Simulation summary

GaAlPSb [P-4m2]
functional: PBEsol
remark: without LO-TO splitting
highest-frequency Γ mode without LO–TO splitting: 395 1/cm

In3Bi3S2Se2Te5 [Cm]
functional: PET-MAD-S 1.6+D3(BJ) (machine-learned potential)
volume: 30 Å³/atom

TiSe (titanium selenide) [P63/mmc], +1% axial strain along [0001] at fixed cross-section
functional: r2SCAN
remark: without LO-TO splitting
highest-frequency Γ mode without LO–TO splitting: 257 1/cm

Ba3Mn2S6 (barium manganese sulfide) [I4/mmm]
functional: HSE06
calculated bandgap: 0.0 eV